DFT results

| formula | space group | system | theory | remark | defect formation enthalpy ΔHf [eV] |
|---|---|---|---|---|---|
| ordered Ga₀.₂₅Al₀.₇₅As₀.₂₅Sb₀.₇₅ | P3m1, no. 156 | neutral Sb-on-As antisite defect, 32-atom cell, from the pure elements | PET-OMat-S (machine-learned potential) | - | 0.27 |
| Mg2ZrPt3 | P4/mmm | neutral Zr-on-Pt antisite (next to 8 Mg and 4 Pt), 24-atom cell, from the pure elements | MACE-MPA-0 (machine-learned potential) | - | 2.56 |
| Nb4ZnC2P | P-6m2 | neutral P vacancy, 32-atom cell, from the pure elements | r2SCAN+SOC | doubtful: it includes the strain energy of another functional's geometry | 2.99 |
| TiZr₂GeO₈ | C2/m, no. 12 | neutral O vacancy (next to 1 Ge and 2 Zr), 36-atom cell, from the pure elements | MACE-MPA-0+D3(BJ) (machine-learned potential) | - | 4.57 |
| SnZnKCs | Ama2, no. 40 | neutral Sn vacancy, 32-atom cell, from the pure elements | HSE06 | doubtful: it includes the strain energy of another functional's geometry | 2.08 |
| MgCa₃O₄ | Pmmm, no. 47 | neutral Mg self-interstitial, 32-atom cell, from the pure elements | r²SCAN | doubtful | 5.37 |
| CrTi₃Zr₂N₆ | Amm2, no. 38 | neutral N vacancy (site 3 of 6), 24-atom cell, from the pure elements | PBEsol | - | 3.22 |
| Zn₄LaMg₈ | I4/mmm, no. 139 | neutral H interstitial, 52-atom cell, from the pure elements | MACE-MPA-0 (machine-learned potential) | - | -0.29 |
| CsH₅P₂O₈ | P1̄, no. 2 | neutral O vacancy (site 7 of 8), 32-atom cell, from the pure elements | vdW-DF-cx | doubtful: it includes the strain energy of another functional's geometry | 3.56 |
| GaIn₅P₅As | Pmm2, no. 25 | neutral P vacancy (site 1 of 5), 24-atom cell, from the pure elements | HSE06 | doubtful: it includes the strain energy of another functional's geometry | 2.75 |
| ordered PtSSe₀.₅Te₀.₅ | P2/m, no. 10 | neutral Se vacancy, 24-atom cell, from the pure elements | PET-MAD-S 1.6 (machine-learned potential) | doubtful: it includes the strain energy of another functional's geometry | 2.00 |
| Pb₇Se₄Te₃ | Cm, no. 8 | neutral Se-on-Pb antisite defect (site 2 of 7), 42-atom cell, from the pure elements | OFR2 | doubtful: it includes the strain energy of another functional's geometry | 2.38 |
| Ca2SnS4 | Ama2 | neutral Sn-on-Ca antisite (5-fold site), 28-atom cell, from the pure elements | PBEsol | - | 3.55 |
| NiVSrAs₂ | I4̄m2, no. 119 | neutral H interstitial, 25-atom cell, from the pure elements | optPBE-vdW | doubtful: it includes the strain energy of another functional's geometry | 0.56 |
| Al₉Sc₂Mg | P4/mmm, no. 123 | neutral Sc vacancy, 48-atom cell, from the pure elements | r2SCAN+D3(BJ)-ATM | - | 2.47 |
| MgLa2Ni3Sb4 | P-4m2 | neutral Sb vacancy (site 1 of 3), 30-atom cell, from the pure elements | HSE06 | doubtful: it includes the strain energy of another functional's geometry | 1.29 |
| BiZnMg | - | neutral Mg-on-Bi antisite defect in a sheet, 24-atom cell, from the pure elements | PBEsol | - | 0.93 |
| Ti8AlC4 | C2/m | neutral H interstitial, 26-atom cell, from the pure elements | PBEsol | doubtful: it relaxed to a cell whose proportions differ from the given one's by over 8% | -0.67 |
| MgBaAsH | P4/nmm, no. 129 | neutral H self-interstitial, 32-atom cell, from the pure elements | LDA | doubtful: it includes the strain energy of another functional's geometry | 0.97 |
| ordered In₀.₂₅Ga₀.₁₂₅Al₀.₆₂₅N | Cm, no. 8 | neutral N vacancy (site 3 of 8), 32-atom cell, from the pure elements | PBEsol | - | 4.23 |
| Cs2SrCdCl6 | Fm-3m | neutral Sr vacancy, 40-atom cell, from the pure elements | r²SCAN | - | 10.28 |
| ordered Ga₀.₇₅Al₀.₂₅P₀.₇₅As₀.₂₅ | Pmm2, no. 25 | neutral As-on-P antisite defect (site 4 of 6), 32-atom cell, from the pure elements | SevenNet-l3i5 (machine-learned potential) | - | 0.24 |
| ordered Sn₀.₅Si₂.₅Ge₂C | P1, no. 1 | neutral Sn-on-Ge antisite defect (site 2 of 4), 24-atom cell, from the pure elements | PET-OMat-S (machine-learned potential) | - | 0.84 |
| ordered Hf₀.₅Ti₁.₅CN | Pmmm, no. 47 | neutral Ti vacancy (next to 2 C and 4 N), 32-atom cell, from the pure elements | rev-vdW-DF2 | doubtful: it includes the strain energy of another functional's geometry | 5.33 |
| Al3B5N5P3 | Cm | neutral Al vacancy (site 3 of 3), 32-atom cell, from the pure elements | r2SCAN+D3(BJ) | - | 5.73 |
| Ga₆InAs₇ | R3, no. 146 | neutral Ga vacancy (site 2 of 2), 28-atom cell, from the pure elements | r²SCAN | doubtful | 3.83 |
| GaPtSi | P4/nmm, no. 129 | neutral Pt-on-Si antisite defect, 24-atom cell, from the pure elements | MS-B86bl | doubtful: it includes the strain energy of another functional's geometry | 0.97 |
| NiRh₃ | Pmmm, no. 47 | neutral Ni-on-Rh antisite defect (next to 2 Ni and 10 Rh), 32-atom cell, Rh-rich | LDA | doubtful: it includes the strain energy of another functional's geometry | 0.21 |
| AlGa₅Y | P4/mmm, no. 123 | neutral Ga self-interstitial, 28-atom cell, from the pure elements | r2SCAN+SOC | - | 0.07 |
| Ni₂B | Pnma, no. 62 | neutral Ni vacancy (15-fold site), 24-atom cell, Ni-rich | HSE06 | doubtful: it includes the strain energy of another functional's geometry | 1.58 |
| Ag₃Pd₂Mg₃ | P6̄2m, no. 189 | neutral H interstitial, 24-atom cell, from the pure elements | HSE06 | doubtful: it includes the strain energy of another functional's geometry | 0.23 |
| Sn₄Cu₃PdSr₂ | P4̄m2, no. 115 | neutral Cu vacancy (4-fold site), 30-atom cell, from the pure elements | OFR2 | doubtful: it includes the strain energy of another functional's geometry | 0.53 |